{"formula": "AtNTh", "sg": "P4/nmm, No. 129", "case": "nanosheet, 3-layer stack", "xc": "r2SCAN+rVV10", "hole mass (harmonic mean over directions) [m_e]": 0.364}
{"formula": "CuLi5O4", "sg": "C2/m, No. 12", "xc": "WC", "remark": "doubtful", "hole mass (harmonic mean over directions) [m_e]": 3.228}
{"formula": "AgBaO6SbSr", "sg": "I-4, No. 82", "xc": "PBEsol", "hole mass (harmonic mean over directions) [m_e]": 1.708, "shear modulus (Hill average) [GPa]": 36.97, "Young's modulus (Hill average) [GPa]": 100.3, "highest zone-centre vibration of the computed cell [cm⁻¹]": 659.6, "Poisson's ratio (Hill average)": 0.356, "longitudinal speed of sound in a polycrystal [km/s]": 5.013}
{"formula": "AgCuAl2Se4", "sg": "Amm2", "xc": "HSE06", "hole mass (harmonic mean over directions) [m_e]": 0.436}
{"formula": "F8Sn2Zr", "sg": "C2/m, No. 12", "case": "nanosheet, layer number N = 1", "xc": "r2SCAN+rVV10", "remark": "doubtful", "hole mass (harmonic mean over directions) [m_e]": 1.772}
{"formula": "BaO8P2Se", "sg": "C2/m, No. 12", "xc": "r²SCAN", "remark": "doubtful", "hole mass (harmonic mean over directions) [m_e]": 2.587}
{"formula": "ordered Ba0.25Sr0.5Ca0.25O", "sg": "P4/mmm, No. 123", "xc": "HSE06", "remark": "doubtful: two programs disagree under PBEsol", "hole mass (harmonic mean over directions) [m_e]": 0.809, "energy of mixing from Sr3CaO4 and Ba3CaO4 in the Pm-3m structure [meV/atom]": 32.26}
{"formula": "ZnIn2S4 (ZIS)", "sg": "P-42m, No. 111", "xc": "r²SCAN", "hole mass (harmonic mean over directions) [m_e]": 0.490, "shear modulus (Hill average) [GPa]": 23.82, "Young's modulus (Hill average) [GPa]": 60.93, "elastic constant C11 [GPa]": 65.49, "elastic constant C12 [GPa]": 37.20, "elastic constant C13 [GPa]": 36.93}
{"formula": "Li2O4PbRb2", "sg": "C2/m, No. 12", "xc": "r²SCAN", "hole mass (harmonic mean over directions) [m_e]": 2.216}
{"formula": "BaBrFN2Sr3", "sg": "P2/m, No. 10", "xc": "r²SCAN", "remark": "doubtful", "hole mass (harmonic mean over directions) [m_e]": 4.454}
{"formula": "LaMgNS", "sg": "Pmc2_1, No. 26", "xc": "r²SCAN", "hole mass (harmonic mean over directions) [m_e]": 1.454}
{"formula": "SrGa2S4 (strontium thiogallate)", "sg": "I422, No. 97", "xc": "LDA", "hole mass (harmonic mean over directions) [m_e]": 0.794, "shear modulus (Hill average) [GPa]": 28.50, "Young's modulus (Hill average) [GPa]": 71.29, "elastic constant C11 [GPa]": 75.69, "elastic constant C12 [GPa]": 27.78, "elastic constant C13 [GPa]": 26.02}
{"formula": "Pt2SSe2Te", "sg": "P21", "xc": "r2SCAN+rVV10", "hole mass (harmonic mean over directions) [m_e]": 0.736}
{"formula": "KNaTl2Cl8", "sg": "I-4", "xc": "PBEsol", "remark": "doubtful", "hole mass (harmonic mean over directions) [m_e]": 2.581}
{"formula": "NaO12Sr4Ta3", "sg": "Im-3m, No. 229", "xc": "r2SCAN+rVV10", "remark": "doubtful", "hole mass (harmonic mean over directions) [m_e]": 2.735}
{"formula": "Pb3SSeTe", "sg": "C2/m, No. 12", "xc": "HISS", "remark": "doubtful", "hole mass (harmonic mean over directions) [m_e]": 0.136}
{"formula": "Ge2Bi3SbTe8", "sg": "Pm", "xc": "rev-vdW-DF2", "hole mass (harmonic mean over directions) [m_e]": 0.084, "energy of mixing from GeBi2Te4 and GeSb2Te4 in the R-3m structure [meV/atom]": 0.524}
{"formula": "BaSSe", "sg": "Cmcm, No. 63", "xc": "rVV10", "hole mass (harmonic mean over directions) [m_e]": 0.582}
{"formula": "Cl6NbRb", "sg": "R-3, No. 148", "xc": "r²SCAN", "remark": "doubtful", "hole mass (harmonic mean over directions) [m_e]": 2.825}
{"formula": "Na2ZrCl6 (sodium hexachlorozirconate)", "sg": "R-3, No. 148", "case": "nanosheet, layer number N = 1", "xc": "r2SCAN+D3(BJ)-ATM", "hole mass (harmonic mean over directions) [m_e]": 5.979}
{"formula": "ClSbTe2Zn", "sg": "C2/m, No. 12", "xc": "HISS", "hole mass (harmonic mean over directions) [m_e]": 0.288}
{"formula": "β-As2Te3", "sg": "R-3m", "xc": "MVS", "hole mass (harmonic mean over directions) [m_e]": 0.149, "experimental value": "As2Te3 (monoclinic, P21/c): hole mass = 0.5 m_e (density-of-states)"}
{"formula": "ordered ZrRhSb0.25As0.75", "sg": "P-43m, No. 215", "xc": "r²SCAN", "hole mass (harmonic mean over directions) [m_e]": 0.348, "shear modulus (Hill average) [GPa]": 64.91, "Young's modulus (Hill average) [GPa]": 171.0, "energy of mixing from ZrRhSb and ZrRhAs in the F-43m structure [meV/atom]": 18.12, "Poisson's ratio (Hill average)": 0.318, "longitudinal speed of sound in a polycrystal [km/s]": 5.484}
{"formula": "Al2BaSe2Te2", "sg": "Cccm, No. 66", "xc": "LDA", "hole mass (harmonic mean over directions) [m_e]": 0.612}